{"compound": "BiNiLa", "space_group": "P6_3/mmc", "system": "Pb-on-Bi substitution (Pb_Bi), 1 out of 12", "method": "r2SCAN+SOC", "remark": "doubtful: the average over energy may be far from the value at the Fermi level itself, and can even change the other way", "near-Fermi-level density of states (DOS, window half-width ≈ 0.4 eV) [states/eV per atom]": 0.535}
{"compound": "Pd7Al", "space_group": "Fm-3m", "system": "neutral Pd vacancy (next to 2 Al and 10 Pd), 32-atom cell", "method": "r2SCAN+rVV10", "near-Fermi-level density of states (DOS, window half-width ≈ 0.4 eV) [states/eV per atom]": 1.078}
{"compound": "Hf5Te4", "space_group": "I4/m", "system": "Pt-on-Hf substitution (Pt_Hf) (12-fold site), doped with 4% platinum", "method": "DFT (PBEsol)", "near-Fermi-level density of states (DOS, window half-width ≈ 0.4 eV) [states/eV per atom]": 0.541}
{"compound": "Ca2Zn7Al", "space_group": "P-4m2", "system": "La substituting for Ca, 1 in 8", "method": "DFT (PBEsol)", "near-Fermi-level density of states (DOS, window half-width ≈ 0.4 eV) [states/eV per atom]": 0.441}
{"compound": "AlGa4Ag3Ca2", "space_group": "P-4m2", "method": "r2SCAN meta-GGA", "near-Fermi-level density of states (DOS, window half-width ≈ 0.4 eV) [states/eV per atom]": 0.400}
{"compound": "RhRu5", "space_group": "R32", "method": "DFT (PBEsol)", "near-Fermi-level density of states (DOS, window half-width ≈ 0.4 eV) [states/eV per atom]": 0.854}
{"compound": "ZnCuAgGeTe4", "space_group": "I-4", "method": "HSE12", "near-Fermi-level density of states (DOS, window half-width ≈ 0.4 eV) [states/eV per atom]": 0.018}
{"compound": "PdCoSr2N", "space_group": "P4/mmm", "system": "Ba-on-Sr substitution (Ba_Sr), 1 out of 12", "method": "DFT-LDA", "near-Fermi-level density of states (DOS, window half-width ≈ 0.4 eV) [states/eV per atom]": 0.499}
{"compound": "RhTi2", "space_group": "I4/mmm", "system": "Si-on-Ti substitution (Si_Ti), 1 out of 18", "method": "r2SCAN meta-GGA", "near-Fermi-level density of states (DOS, window half-width ≈ 0.4 eV) [states/eV per atom]": 0.585}
{"compound": "AgPd4La2Si3", "space_group": "P-4m2", "system": "Cu-on-Pd substitution (Cu_Pd) (site 2 of 3), 1 out of 16", "method": "r2SCAN meta-GGA", "near-Fermi-level density of states (DOS, window half-width ≈ 0.4 eV) [states/eV per atom]": 0.519}
{"compound": "Pt2Cu", "space_group": "C2/m", "method": "HSE12", "near-Fermi-level density of states (DOS, window half-width ≈ 0.4 eV) [states/eV per atom]": 0.458}
{"compound": "MnCo2Ge", "space_group": "Fm-3m", "system": "W substituting for Mn, 1 in 8", "method": "r2SCAN meta-GGA", "near-Fermi-level density of states (DOS, window half-width ≈ 0.4 eV) [states/eV per atom]": 0.280, "spin polarization near E_F [%]": 87.15, "total magnetization of the cell [μB]": 39, "largest local spin magnetic moment μ_spin [μB]": 3.346}